Compound & Space group & System & Method & Remark & Result \\
\hline
Ir5GaAl4 & P4/mmm & neutral Ir-on-Al antisite (site 2 of 2), 40-atom cell, from the pure elements & LDA & doubtful: it includes the strain energy of another functional's geometry & formation energy 3.75 eV \\
Ti$_3$RuCu$_2$ & P4/mmm, No. 123 & neutral titanium vacancy defect (next to 4 Cu and 4 Ru), 24-atom cell, chemical potentials of the pure elements & GGA-PBEsol & - & formation energy 2.47 eV \\
L12 TaCo3 & Pm-3m & Be substituting for Co, 4.17% Be & HSE03 & - & density of states within about 0.4 eV of the Fermi level 0.405 states/eV per atom \\
Pt$_8$Te & I4/mmm, No. 139 & - & mBEEF & - & calculated band gap 0.00 eV \\